Calculated properties

Sc4NS3 in Cmmm, No. 65 by r2SCAN => unscreened plasma energy of the conduction electrons 3.35 eV, lowest principal unscreened plasma frequency 2.96 eV, energy of the lowest plasmon mode 19.36 eV, Q_LSP (−ε′/ε″) at 633 nm 0.65, solar absorptance of an opaque sample 51 %, luminous transmittance of a 10 nm thick film 65 %
YIr2Al2 in I4/mmm, No. 139 by r2SCAN => unscreened plasma energy of the conduction electrons 5.46 eV, lowest principal unscreened plasma frequency 5.00 eV, energy of the lowest plasmon mode 16.51 eV, Q_LSP (−ε′/ε″) at 633 nm 0.20, solar absorptance of an opaque sample 37 %, luminous transmittance of a 10 nm thick film 23 %
La2Y4Sb3N2 in I4/mmm by r2SCAN+rVV10 => unscreened plasma energy of the conduction electrons 2.52 eV, lowest principal unscreened plasma frequency 0.66 eV, energy of the lowest plasmon mode 11.13 eV, solar absorptance of an opaque sample 64 %, luminous transmittance of a 10 nm thick film 49 %, width of the photon-energy range with hyperbolic dispersion 0.06 eV
Sc4CBr4Cl in C2/m by r2SCAN+rVV10 => unscreened plasma energy of the conduction electrons 1.89 eV, lowest principal unscreened plasma frequency 0.53 eV, energy of the lowest plasmon mode 2.20 eV, transparency window width above the plasmon energy 0.00 eV, solar absorptance of an opaque sample 71 %, luminous transmittance of a 10 nm thick film 62 %
Ta2PdSe4S2 in C2/m, No. 12 by r2SCAN+rVV10 => unscreened plasma energy of the conduction electrons 1.74 eV, lowest principal unscreened plasma frequency 0.26 eV, energy of the lowest plasmon mode 20.84 eV, solar absorptance of an opaque sample 64 %, luminous transmittance of a 10 nm thick film 41 %, width of the photon-energy range with hyperbolic dispersion 0.35 eV
Ti2Nb3Al4 in C2/m, No. 12 by r2SCAN => unscreened plasma energy of the conduction electrons 2.99 eV, lowest principal unscreened plasma frequency 2.55 eV, energy of the lowest plasmon mode 17.98 eV, solar absorptance of an opaque sample 41 %, luminous transmittance of a 10 nm thick film 22 %, width of the photon-energy range with hyperbolic dispersion 0.00 eV
La2Rh3PdSn2 in P3m1, No. 156 by r2SCAN => unscreened plasma energy of the conduction electrons 4.32 eV, lowest principal unscreened plasma frequency 3.24 eV, energy of the lowest plasmon mode 12.09 eV, Q_LSP (−ε′/ε″) at 633 nm 0.10, solar absorptance of an opaque sample 42 %, luminous transmittance of a 10 nm thick film 31 %
RaMg3Pb2 in C2/m, No. 12 by r2SCAN => unscreened plasma energy of the conduction electrons 1.95 eV, lowest principal unscreened plasma frequency 1.54 eV, energy of the lowest plasmon mode 9.70 eV, solar absorptance of an opaque sample 45 %, luminous transmittance of a 10 nm thick film 18 %, width of the photon-energy range with hyperbolic dispersion 0.00 eV
Nb3V8Ru in R3m, No. 160 by r2SCAN => unscreened plasma energy of the conduction electrons 3.56 eV, energy of the lowest plasmon mode 10.11 eV, Q_LSP (−ε′/ε″) at 633 nm 0.03, solar absorptance of an opaque sample 37 %, luminous transmittance of a 10 nm thick film 13 %, width of the photon-energy range with hyperbolic dispersion 0.00 eV
TmP in Fm-3m by r2SCAN => unscreened plasma energy of the conduction electrons 2.05 eV, energy of the lowest plasmon mode 17.15 eV, solar absorptance of an opaque sample 63 %, luminous transmittance of a 10 nm thick film 41 %, mean imaginary dielectric constant ε₂ due to interband transitions at wavelengths of 800 to 2500 nm 5.9
Sr2ScRhO6 in Fm-3m, No. 225 by r2SCAN => unscreened plasma energy of the conduction electrons 2.08 eV, energy of the lowest plasmon mode 0.91 eV, transparency window width above the plasmon energy 0.30 eV, solar absorptance of an opaque sample 78 %, luminous transmittance of a 10 nm thick film 80 %, mean imaginary dielectric constant ε₂ due to interband transitions at wavelengths of 800 to 2500 nm 0.97
YMo2Si2C in P4/mmm, No. 123 by r2SCAN => unscreened plasma energy of the conduction electrons 3.99 eV, lowest principal unscreened plasma frequency 3.88 eV, energy of the lowest plasmon mode 18.08 eV, solar absorptance of an opaque sample 44 %, luminous transmittance of a 10 nm thick film 23 %, width of the photon-energy range with hyperbolic dispersion 0.00 eV
Ag5TeS6 in C2/m, No. 12 by r2SCAN => unscreened plasma energy of the conduction electrons 3.24 eV, lowest principal unscreened plasma frequency 2.75 eV, energy of the lowest plasmon mode 17.22 eV, solar absorptance of an opaque sample 50 %, luminous transmittance of a 10 nm thick film 35 %, width of the photon-energy range with hyperbolic dispersion 0.00 eV
VFe4Co in P4/mmm, No. 123 by r2SCAN => unscreened plasma energy of the conduction electrons 4.51 eV, lowest principal unscreened plasma frequency 4.32 eV, energy of the lowest plasmon mode 7.07 eV, solar absorptance of an opaque sample 40 %, luminous transmittance of a 10 nm thick film 20 %, width of the photon-energy range with hyperbolic dispersion 0.00 eV
Y3Al2Si4 in C2/m, No. 12 by r2SCAN => unscreened plasma energy of the conduction electrons 4.08 eV, lowest principal unscreened plasma frequency 3.42 eV, energy of the lowest plasmon mode 15.29 eV, Q_LSP (−ε′/ε″) at 633 nm 0.32, solar absorptance of an opaque sample 38 %, luminous transmittance of a 10 nm thick film 23 %
La3GaN in Pm-3m by r2SCAN+rVV10 => unscreened plasma energy of the conduction electrons 3.41 eV, energy of the lowest plasmon mode 11.18 eV, Q_LSP (−ε′/ε″) at 633 nm 0.33, solar absorptance of an opaque sample 45 %, luminous transmittance of a 10 nm thick film 31 %, mean imaginary dielectric constant ε₂ due to interband transitions at wavelengths of 800 to 2500 nm 23